DFT results

According to r2SCAN, Ca₆Pd₅Cu (space group Immm) has an imaginary part of the interband dielectric function at 0.5 eV of 20, an imaginary part of the interband dielectric function at 0.75 eV of 38, an imaginary part of the interband dielectric function at 1 eV of 61, an imaginary part of the interband dielectric function at 1.25 eV of 43, an imaginary part of the interband dielectric function at 1.5 eV of 20 and an imaginary part of the interband dielectric function at 2 eV of 7.0.
At the r2SCAN level, LaNiZn2Ga (space group Imm2) shows an unscreened plasma frequency of 4.64 eV, an RMS Fermi velocity of 4.39 ×10⁵ m/s, a ρλ of 10.9 ×10⁻¹⁶ Ω m², a smallest principal plasma frequency of 3.52 eV, a plasma frequency along the direction where it is highest of 5.19 eV and a ρλ along the most favorable axis of 8.93 ×10⁻¹⁶ Ω m².
According to r2SCAN, Zn₃Al₂S₆ (space group R3) has a valence-band hole effective mass within the ab plane of 4.7 mₑ and a hole effective mass along the c axis of 0.58 mₑ.
At the r2SCAN level, Pd₆BP (space group R3̄) shows a palladium 4d occupation number per atom of 9.2, an occupied Pd 4d band centre relative to E_F of -3.15 eV, a boron 2p occupation number per atom of 2.3, an occupied B 2p band centre relative to E_F of -4.86 eV, a phosphorus 3p occupation number per atom of 3.4 and an occupied P 3p band centre relative to E_F of -5.33 eV.
At the r2SCAN+U shifted to the HSE06 gap level, AlCr2VO6 (space group R3) shows a refractive index in the long-wavelength limit of 2.14, an ε_∞ of 4.56, an index of refraction at 589 nm of 2.20, a long-wavelength refractive-index anisotropy of 0.001, a refractive-index anisotropy at 589 nm of 0.002 and an Abbe value of 23.
At the r2SCAN+rVV10 level, RbInSn₂Cl₆ (space group C2/c) shows a V_zz(Rb) of 2.45 ×10²¹ V/m², a rubidium electric field gradient (EFG) asymmetry parameter of 0.67, an absolute value of the nuclear quadrupole coupling constant of rubidium of 7.91 MHz, a frequency of the uppermost Rb NQR line of 4.24 MHz, a V_zz(In) of 4.18 ×10²¹ V/m² and an indium electric field gradient (EFG) asymmetry parameter of 0.37.
According to r2SCAN, Ni₁₅ZnSi₄ (space group P4/mmm) has a calculated band gap of 0.00 eV.
According to r2SCAN+rVV10, Ba₄PdBi₂Sb₂ (space group C2/m) has a V/N of 37.4 Å³ per atom.
At the r2SCAN+U+rVV10 shifted to the HSE06 gap level, Rb₃LiMn₂Cl₈ (space group P3̄m1) shows a refractive index in the long-wavelength limit of 1.64, an ε_∞ of 2.70, an index of refraction at 589 nm of 1.66, a long-wavelength refractive-index anisotropy of 0.029, a refractive-index anisotropy at 589 nm of 0.031 and an Abbe value of 44.
According to r2SCAN, La₃Ni₂Sn₇ (space group Cmmm) has a DOS at E_F of 0.36 per eV per atom.
According to r2SCAN+rVV10, K₄Pu₃SbS₈ (space group R3̄m) has a potassium 3p occupation number per atom of 6.0, a band center ε_3p − E_VBM of occupied K states of -14.19 eV, a plutonium 6d occupation number per atom of 2.0, a plutonium 5f occupation number per atom of 5.3, a band center ε_5f − E_VBM of occupied Pu states of -0.63 eV and an antimony 5s occupation number per atom of 1.9.
At the r2SCAN+U level, La₃Cr₂CmV₂O₁₂ (space group Pmm2) shows a Cm 6d orbital occupancy per atom of 1.1, a center of gravity of occupied Cm 6d states relative to the valence band edge E_v of -4.92 eV, a Cm 5f orbital occupancy per atom of 7.1, a center of gravity of occupied Cm 5f states relative to the valence band edge E_v of -3.06 eV, a vanadium 3d occupation number per atom of 3.1 and a band center ε_3d − E_VBM of occupied V states of -2.67 eV.
According to r2SCAN, LaFeCuSi₂ (space group I4̄m2) has a copper 3d occupation number per atom of 9.7, an occupied Cu 3d band centre relative to E_F of -3.68 eV, a silicon 3p occupation number per atom of 3.1 and an occupied Si 3p band centre relative to E_F of -3.14 eV.
According to r2SCAN, CaPd4In6 (space group I-42m) has a reflectivity at 450 nm of 59 %, a reflectivity at 550 nm of 59 %, a reflectivity at 633 nm of 54 % and a reflectivity at 650 nm of 54 %.
According to r2SCAN, K4Zn2SnGe (space group Amm2) has an E_above_hull of 0.0 meV per atom, a cohesive energy E_c of 1.92 eV/atom, a density of 2.98 g cm⁻³ and a ΔE_f with SOC of -0.231 eV/atom.
At the r2SCAN level, LiAm(CN₂)₂ (space group P2₁/m) shows an effective mass of electrons of 6.30 mₑ.